Computed values

TiCu₃Te₄ (space group P4̄3m, cubic) / r²SCAN, for the best-conducting or the mean polarisation (remark: above a zero of ε1 at 0.81 eV that is too damped to count) / energy of the lowest plasmon for the best-conducting or the mean polarisation: 15.47 eV
GaAsSe₃ (space group Cmc2₁, orthorhombic) / HSE06+D3 / volume: 21 Å³/atom
NiCoSr₂Ge₂N (space group Cm, monoclinic) / r2SCAN / largest atomic moment: 1.21 μB / magnetisation: 0.00 T / size of the spin polarisation at Fermi level: 0.00 % / lead of parallel spins over the best other order: -11 meV per magnetic atom
SnPbTe₂ (space group R3̄m, rhombohedral) / AMSET without the carriers' screening of phonons (r²SCAN's bands fitted to HSE06's, with spin-orbit coupling) / share of polar phonons in the pure crystal's scattering of electrons at 600 K: 97 % / ratio of the best axis's peak power factor with electrons at 600 K by AMSET to the worst axis's at that doping: 1.0 / peak power factor with electrons at 600 K by AMSET along the best axis: 20.9 μW/(cm K²) / conductivity with 10¹⁹ electrons per cm³ at 600 K by AMSET: 650 S/cm / mobility with 10¹⁹ electrons per cm³ at 600 K by AMSET: 385 cm²/(V s)